Q: What does LAK ΔSCF on r2SCAN geometries give for an In atom (with a share of the trapped electrons; neighbours O at 2.10, 2.24 and 2.25 Å; nearest metal Zn at 3.02 Å; 3.65 Å from the defect) at interstitial H (charge -1; as a hydroxyl; nearest metals Zn at 2.2 Å, Zn at 2.3 Å, In at 2.5 Å, In at 2.6 Å and In at 2.7 Å) in non-crystalline InGaZnO4 formed by cooling at 270 kelvin per picosecond (remark: not checked against measurements; a learned potential made the glass; metals trap two of the electrons, and in HSE06 such forms are almost never as stable as charge +1; includes a lasting rearrangement of the glass; without the cell's charged background, about 0.2 eV higher per unit of positive charge)?
A: The core-level In 3d binding-energy shift (relative to its element's mean in the defect-free film) is -0.33 eV.

Q: What does r2SCAN give for the jump of one host Al atom into a neighboring Al vacancy in Al3Y [P63/mmc] (3.56 Å jump with fractional vector 0.57, 0.57, 0) (remark: not checked against measurements)?
A: The energy barrier is 2.13 eV.

Q: What does r2SCAN molecular dynamics give for the recoil ejection of O from the surface of α-quartz SiO2(0001) with 9.7 F per nm² (kick along the outward normal to the O atom, which has 2 O-Si bonds to the surface and lies 1.87 Å below the highest atom, 1.44 nm² cell at 0 K, one trajectory after a recoil of 12.62 eV)?
A: The force pulling the O back (at 4.5 fs) is 6.38 eV/Å, the force pulling the O back (at 9.67 fs) is 7.21 eV/Å, the force pulling the O back (at 16.24 fs) is 4.51 eV/Å, the force pulling the O back (at 25.05 fs) is 2.01 eV/Å, the force pulling the O back (at 34.27 fs) is 1.66 eV/Å and the force pulling the O back (at 48.98 fs) is 1.13 eV/Å.

Task: estimate the PBE0-D3(BJ)//ωB97X-D3(BJ) result for the gas-phase ion-pair formation e⁻ + TaMeCl → TaCl⁺ + CH3⁻ + e⁻ (remark: not checked against measurements; a ground state's spin is unsure).
Answer: thermochemical threshold energy at 0 K 10.54 eV

Task: estimate the B2GP-PLYP-D3(BJ)//ωB97X-D3(BJ) result for the gas-phase dissociative ionization e⁻ + nPrCHO → nPr + HCO⁺ + 2 e⁻ (parent molecule: butanal) (remark: this method's mean absolute error is over its lab check's limit).
Answer: thermochemical threshold energy at 0 K 11.61 eV

Q: What does r2SCAN+rVV10 give for a freestanding ZrO2 membrane with (100) faces and 6 cation layers, derived from the polar oIII polymorph (Pca2_1) (polar axis c, at -1.5% biaxial strain, bare) (remark: not checked against measurements)?
A: The surface energy (mean of both faces, relative to the equally strained crystal) is 1.80 J/m², the energy relative to the bulk monoclinic (P21/c) phase without strain is 522.4 meV per cation, the energy of the equally strained crystal that it was cut from relative to the bulk monoclinic (P21/c) phase without strain is 54.2 meV per cation and the magnitude of the difference between its faces' vacuum levels is 0.00 eV.

Q: What does rev-vdW-DF2 give for the surface reaction SiCl2I2_ads → SiCl2I_ads + I_ads on NiSi(111), Ni/Si termination (remark: not checked against measurements)?
A: The reaction energy (each species adsorbed separately) is -1.78 eV.

Task: estimate the transition-state theory on r2SCAN+rVV10 result for the reaction AlMe3 → C3H8Al* + H* (by C-H scission; AlMe3 = trimethylaluminium) on Cu2O(100) surface bearing 5.6 bridging OH groups per nm², representing the native oxide of copper (1.43 nm² cell, gas at 10 Pa) (remark: this method missed its lab check on sticking probabilities; a by-product's leaving isn't counted; a lower path may exist; the product can fall back, so it assumes a further step that takes 1 s; with estimated vibrations).
Answer: log10 of the net rate per site in s⁻¹, ignoring competing reactions (150 °C) -4.3, log10 of the net rate per site in s⁻¹, ignoring competing reactions (250 °C) -4.2, log10 of the net rate per site in s⁻¹, ignoring competing reactions (350 °C) -5.7 and log10 of the net rate per site in s⁻¹, ignoring competing reactions (450 °C) -6.8

Q: What does ωB97M-V//PBE0-D3(BJ) give for gaseous [VF4]2 (remark: a ground state's spin is unsure)?
A: The ground-state spin multiplicity is 3.

Task: estimate the PBE0-D3(BJ)//ωB97X-D3(BJ) result for dissociative electron capture by gaseous SiF2Cl to give SiF2 + Cl⁻ (remark: not checked against measurements).
Answer: thermochemical threshold energy at 0 K -0.72 eV

Q: What does HSE06 ΔSCF on r2SCAN geometries give for an In atom (with a share of the trapped electrons; neighbours O at 2.12, 2.24, 2.30, 2.47 and 2.52 Å; nearest metal In at 3.07 Å; 2.64 Å from the defect) at interstitial H (charge -1; as a hydroxyl; nearest metals In at 2.3 Å, Zn at 2.5 Å, In at 2.6 Å, Zn at 2.8 Å and In at 2.9 Å) in amorphous phase of In-Ga-Zn-O with 4:2:3 cation stoichiometry (remark: not checked against measurements; a learned potential made the glass; metals trap two of the electrons, and in HSE06 such forms are almost never as stable as charge +1; includes a lasting rearrangement of the glass; without the cell's charged background, about 0.2 eV higher per unit of positive charge)?
A: The core-level In 3d binding-energy shift (relative to its element's mean in the defect-free film) is -0.27 eV.

Q: What does HSE06 on r2SCAN geometries give for an In atom (bonded to 5 O; 2.85 Å from the defect) at interstitial H (charge +1; as a hydroxyl; nearest metals Zn at 2.3 Å, In at 2.7 Å, Zn at 2.7 Å, Zn at 2.8 Å and In at 2.8 Å) in amorphous indium zinc oxide with an atomic In:Zn ratio of 1:3 (remark: such values missed their lab check, which had only other elements; a learned potential made the glass)?
A: The quadrupole coupling C_Q of ¹¹⁵In is -198 MHz.

Q: What does HSE06-D3//r2SCAN+rVV10 give for H2 on Si(100)-(2×1) with each dimer atom capped by a single H (coverage 0.85 per nm², intact) (remark: not checked against measurements)?
A: The adsorption energy (negative if bound) is -0.08 eV.

Task: estimate the r2SCAN result for V_O near the a-HfO2/a-In3GaZn2O8 interface (6.3 Å into the amorphous In3GaZn2O8 from interface 2, total charge +2, reaction: H in the O vacancy + H on a nearby anion → the vacancy + H2) (remark: one path at one site in one model; the products have a lower arrangement; only H's modes are counted, with one too many at the saddle; not checked against measurements).
Answer: zero-point correction to the forward barrier (with hydrogen) -0.115 eV, zero-point correction to the forward barrier (with deuterium) -0.081 eV, zero-point correction to the reverse barrier (with hydrogen) -0.005 eV, zero-point correction to the reverse barrier (with deuterium) -0.004 eV, zero-point correction to the reaction energy (with hydrogen) -0.109 eV and zero-point correction to the reaction energy (with deuterium) -0.077 eV

Q: What does PW6B95-D3(BJ)//ωB97X-D3(BJ) give for the reactant complex of the gas-phase abstraction Cu(iPr-amd) + CH3 → Cu(CH3CH(CH2)NC(CH3)NCH(CH3)CH3) + CH4 (doublet; iPr-amd: N,N'-diisopropylacetamidinate) (remark: not checked against measurements)?
A: The enthalpy at 298 K relative to the separated reactants is -162.7 kJ/mol.

Q: What does rev-vdW-DF2 give for breakdown of Mo(C6H6)(CO)* into Mo(C6H6)* and CO* on an Mo(110) surface carrying a preadsorbed O layer of 8.0 atoms per nm² (1.12 nm² cell) (remark: the barrier may be too high, as the path starts above the reactants' lowest state; the layer rearranges into a higher form than its reference, and a lower one may exist)?
A: The Mo-C distance in the transition state (breaking bond) is 2.39 Å, the magnitude of the transition state's imaginary frequency (rigid slab) is 54 cm-1, the net Bader charge on the adsorbate in the transition state is 0.12 e and the zero-point correction to the forward barrier is 0.03 eV.